| crystal | space group | case | method | remark | surface energy γ [J/m2] |
|---|---|---|---|---|---|
| tetragonal PdZrTe(0 0 1) | P4/nmm | - | PBEsol | - | 0.46 |
| Gd8CuGa7O24 | P21/c | (11-1) surface | r²SCAN | - | 1.50 |
| orthorhombic LaY₂IrN(0 1 1) | Cmcm | - | r²SCAN | - | 1.03 |
| hexagonal BaNb₂WO₆(0001) | P6̄2m | - | r²SCAN | may be polar | 1.34 |
| Cs4ZnSe3 | Pnma | (001) surface | r2SCAN+rVV10 | - | 0.28 |
| hexagonal Mg₃Se₂S(101̄0) | P6₃/mmc | - | r²SCAN | - | 0.68 |
| rhombohedral Ni₃V₂O₈ (nickel orthovanadate) | R3̄m | (022̄1) facet | r²SCAN | - | 1.09 |
| Tl2InSe3 | Ibam | (310) surface | r2SCAN+rVV10 | may be polar | 0.56 |
| tetragonal LiRh₈CuIn₁₀(1 2 2) | P4/m | - | r2SCAN+rVV10 | - | 1.30 |
| tetragonal V₃W₂Re₂Os₂Al(1 0 3) | I4/mmm | - | r²SCAN | - | 3.52 |
| Tl2WO4 | C2 | (111) surface | r²SCAN | - | 0.19 |
| Ba2Cu3Si | P6/mmm | (10-11) surface | r²SCAN | - | 0.71 |
| rhombohedral Zr₄W₃Mo₃Re₂(101̄4) | R3̄m | - | r²SCAN | - | 3.16 |
| hexagonal Pt₅Al(213̄0) | P6̄2m | - | r²SCAN | - | 1.61 |
| hexagonal LaIr₃B₂(112̄2) | P6/mmm | - | r2SCAN+rVV10 | - | 2.00 |
| orthorhombic Ca₂GeS₄(0 1 0) | Pnma | - | r²SCAN | - | 0.65 |